First-principles data

Task: estimate the GGA-PBEsol result for tetragonal Zr5Fe4Co intermetallic [P4/mmm].
Answer: net magnetic moment μ 0.08 μB per atom

Q: What does HSE give for the (100) surface of monoclinic Pt2Ni5 intermetallic [C2/m] (4.0-Å-thick slab)?
A: The calculated energy gap is 0.00 eV.

Task: estimate the HSE result for a Cu atom occupying an Au lattice site (site 1 of 3) in rhombohedral Ba3Au4 intermetallic [R-3] (site fraction 1/16).
Answer: density of states within about 0.4 eV of the Fermi energy 0.504 states/eV per atom

Q: What does r²SCAN give for a B atom occupying a C lattice site in orthorhombic strontium carbonate [Imm2] (site fraction 1/8)?
A: The energy of substitution is -0.50 eV.

Q: What does r2SCAN+rVV10 give for LaNi2Zn5 [Immm]?
A: The heat of formation is -0.28 eV per atom.

Task: estimate the rVV10 result for monoclinic PtTiS3Se [Cm].
Answer: Voigt–Reuss–Hill shear modulus 23.24 GPa, E_Hill 59.06 GPa and VRH Poisson's ratio 0.270

Q: What does BEEF-vdW give for the (010) surface of Bi5Sb7 [Cm] (19.9 Å film)?
A: The E_vac − E_VBM is 4.61 eV.

Q: What does r2SCAN+rVV10 give for the (010) surface of ZrCuGa [Pnma] (8.3 Å film)?
A: The electron work function is 4.40 eV.

Q: What does PET-MAD-S 1.6 (machine-learned potential) give for a Hf atom occupying a Ta lattice site (site 2 of 2) in orthorhombic ordered Zr0.5Ti0.5TaSi4 [Pmm2] (site fraction 1/8)?
A: The energy of substitution is -0.65 eV.

Task: estimate the HSE03 result for the (0001) surface of trigonal Ag8Cu intermetallic [P-31m] (20.8-Å-thick slab).
Answer: electron work function 4.25 eV

Q: What does GGA-PBEsol give for an In atom occupying a Sn lattice site in tetragonal Ag2CuSnS4 (silver copper tin sulfide) [I-4] (site fraction 1/4)?
A: The energy of substitution is 0.18 eV.

Q: What does GGA-PBEsol give for the (100) surface of tetragonal Sr2TaO4 (strontium tantalum oxide) [I4/mmm] (6.0-Å-thick slab)?
A: The electron work function is 2.39 eV.

Q: What does LDA give for the (100) surface of tetragonal YNiZnSi2 (yttrium nickel zinc silicide) [I-4m2] (3.9-Å-thick slab)?
A: The calculated energy gap is 0.00 eV.

Q: What does r²SCAN give for a neutral missing Pt atom (4-fold site) in tetragonal Sr2IrPt3Al4 intermetallic [P-4m2] (30-atom cell, chemical potentials of the pure elements)?
A: The formation energy E_f is 2.52 eV.

Task: estimate the r2SCAN+rVV10 result for a neutral missing Se atom (site 2 of 8) in trigonal ordered Ta0.5Nb0.5WSe4 [P3m1] (36-atom cell, chemical potentials of the pure elements).
Answer: formation energy E_f 3.71 eV

Task: estimate the GGA-PBEsol result for the (100) surface of tetragonal AgCuSn intermetallic [I4/mmm] (8.2-Å-thick slab) (remark: doubtful: the cells may differ in a second way, such as a distortion that only some of them made, so their differences needn't come from the stated change).
Answer: density of states within about 0.2 eV of the Fermi energy 0.385 states/eV per atom

Task: estimate the HSE result for a Cl atom occupying a Te lattice site in rhombohedral Sc2AsTe [R-3m] (site fraction 1/7).
Answer: density of states within about 0.4 eV of the Fermi energy 0.375 states/eV per atom

Task: estimate the r²SCAN result for a Ti atom occupying an Al lattice site in chalcopyrite silver aluminum telluride (site fraction 1/8).
Answer: net spin magnetization integrated over the cell 1 μ_B and maximum atom-resolved spin moment 0.962 μ_B

Q: What does r2SCAN+D3(BJ) give for the tetragonal K2CsAsO4 (100) surface [I-42m] (15.9-Å-thick slab)?
A: The surface energy σ is 0.48 J/m².

Task: estimate the r²SCAN result for a neutral F vacancy (2-fold site) in AgNi2GaF8 [Cmmm] (24-atom cell).
Answer: net spin magnetization integrated over the cell 7 μ_B and maximum atom-resolved spin moment 1.769 μ_B

Q: What does HSEsol give for monoclinic RhCo3Ni2 intermetallic [Pm]?
A: The calculated energy gap is 0.00 eV.

Task: estimate the r²SCAN result for neutral antisite Ru on the W sublattice in tetragonal W2RuB2 (tungsten ruthenium boride) [P4/mbm] (30-site supercell).
Answer: mean radial shift ⟨Δr⟩ of the defect's first neighbours (negative if inward) -0.011 angstrom and greatest distance moved by any host atom 0.108 angstrom

Task: estimate the TM result for a neutral V vacancy (13-fold site) in V3Pd2 [I4/mmm] (25-atom cell).
Answer: density of states within about 0.4 eV of the Fermi energy 0.967 states/eV per atom

Q: What does GGA-PBEsol give for monoclinic Co4Ag4CuRu3 intermetallic [Cm]?
A: The heat of formation is 0.49 eV per atom.